| crystal | system | method | result |
|---|---|---|---|
| gas-phase silylation reaction RhCl(PF3)2 + SiH4 → Rh(SiH3)(PF3)2 + HCl | - | ωB97X-D3(BJ) | interatomic distance R(Rh-Si) of the newly created bond in the first product 2.27 Å; BO_Mayer(Rh–Si) of the new bond in product 1 1.05; charge on Rh in the first product from Hirshfeld population analysis 0.04 e; distance between the newly bonded H and Cl atoms in the second product 1.28 Å; MBO of the newly formed H–Cl bond in product 2 0.99 |
| gas-phase silylation Rh(acac)3 + SiH4 → Rh(SiH3)(acac)2 + Hacac | Hacac: acetylacetone (enol), acac: acetylacetonate | ωB97X-D3(BJ) | interatomic distance R(Rh-Si) of the newly created bond in the first product 2.24 Å; BO_Mayer(Rh–Si) of the new bond in product 1 1.11; charge on Rh in the first product from Hirshfeld population analysis 0.38 e; distance between the newly bonded H and O atoms in the second product 1.01 Å; MBO of the newly formed H–O bond in product 2 0.86 |
| the gas-phase silylation Rh(CH2CHCH2)3 + SiH4 → Rh(CH2CHCH2)2(SiH3) + CH3CHCH2 | - | ωB97X-D3(BJ) | interatomic distance R(Rh-Si) of the newly created bond in the first product 2.28 Å; BO_Mayer(Rh–Si) of the new bond in product 1 0.89; charge on Rh in the first product from Hirshfeld population analysis 0.23 e; distance between the newly bonded H and C atoms in the second product 1.10 Å; MBO of the newly formed H–C bond in product 2 0.96 |
| gas-phase silylation reaction RhCl(CO)2 + SiHCl3 → Rh(SiCl3)(CO)2 + HCl | - | ωB97X-D3(BJ) | interatomic distance R(Rh-Si) of the newly created bond in the first product 2.24 Å; BO_Mayer(Rh–Si) of the new bond in product 1 0.88; charge on Rh in the first product from Hirshfeld population analysis 0.06 e; distance between the newly bonded H and Cl atoms in the second product 1.28 Å; MBO of the newly formed H–Cl bond in product 2 0.99 |
| prereactive complex in the gas-phase abstraction reaction of RhCl3 with SiH3 forming RhCl2 and SiH3Cl | total electron spin 1/2 | ωB97X-D3(BJ) | Rh–Si distance for the extra bond between the two reactants 2.31 Å; bond order (Mayer) of the additional Rh···Si bonding interaction between the reactants 0.87; Hirshfeld group charge Q of the atoms originating from the first reactant -0.07 e; net spin population on the first reactant fragment 1.03 |
| the gas-phase silylation Rh(cod)Cp + SiH4 → Rh(SiH3)(cod) + CpH | cod: 1,5-cyclooctadiene | ωB97X-D3(BJ) | interatomic distance R(Rh-Si) of the newly created bond in the first product 2.33 Å; BO_Mayer(Rh–Si) of the new bond in product 1 0.93; charge on Rh in the first product from Hirshfeld population analysis 0.24 e; distance between the newly bonded H and C atoms in the second product 1.11 Å; MBO of the newly formed H–C bond in product 2 0.92 |
| gas-phase silylation reaction Rh(CH2CHCH2)3 + Si2H6 → Rh(CH2CHCH2)2(SiH3) + SiH3CH2CHCH2 | - | ωB97X-D3(BJ) | interatomic distance R(Rh-Si) of the newly created bond in the first product 2.28 Å; BO_Mayer(Rh–Si) of the new bond in product 1 0.89; charge on Rh in the first product from Hirshfeld population analysis 0.23 e; distance between the newly bonded Si and C atoms in the second product 1.88 Å; MBO of the newly formed Si–C bond in product 2 1.03; charge on the silicon centre in the second product by Hirshfeld partitioning 0.31 e |
| gaseous Rh(SiH3)(CO)⁻ | doublet, anion of: carbonyl(silyl)rhodium | ωB97X-D3(BJ) | d(Rh–Si) 2.485 Å; d(Rh–C) 1.851 Å; C–Rh–Si angle 179 deg |